formula  symmetry  theory  volume [Å³ per atom]
SbBN2  P-6m2  rev-vdW-DF2  12.1
Pb3CdTe4  P4/mmm  DFT-r2SCAN  33.3